Simulation summary

RPBE on r2SCAN geometries gives lanthanum diffusing by the vacancy mechanism in cubic RuAl [Pm$\bar{3}$m] (solute La substituted for Ru plus an Ru vacancy as the starting pair, whose minimum-energy configuration has La on the Al site, rich conditions bounded by the pure elements or by vacancies forming spontaneously, ignoring competing phases) (remark: the same calculation in r2SCAN missed its lab check; an upper bound; diffusion in real samples may be far faster) an activation energy of diffusion with equilibrium vacancies, Ru-rich of 3.37 eV and an activation energy of diffusion with equilibrium vacancies, Al-rich of 2.10 eV.

r2SCAN predicts that niobium diffusing by the vacancy mechanism in cubic Mo$_3$Al [Pm$\bar{3}$n] (Mo-substitutional, in a pair with V_Mo, rich limits at Δμ$_i$ = 0 or zero vacancy formation energy, whichever is reached first, without other compounds) (remark: this method missed its lab check; an upper bound; diffusion in real samples may be far faster) has an activation energy of diffusion with equilibrium vacancies, Mo-rich of 6.85 eV and an activation energy of diffusion with equilibrium vacancies, Al-rich of 6.50 eV.